| Compound | Theory | Result |
|---|---|---|
| P63/mmc Ti(10-11) on F-43m CdS(110) | r²SCAN+rVV10 | d_min (film–substrate) 2.31 Å; interfacial dipole -0.83 eV |
| In0.625Al0.0625Ga0.3125P/AlAs0.5625P0.4375 on GaAs(001) | HSE06+SOC | CBO (AlAs0.5625P0.4375 − In0.625Al0.0625Ga0.3125P) -0.159 eV; VBO (In0.625Al0.0625Ga0.3125P − AlAs0.5625P0.4375) 0.235 eV; calculated energy gap of In0.625Al0.0625Ga0.3125P 1.837 eV; calculated energy gap of AlAs0.5625P0.4375 1.914 eV |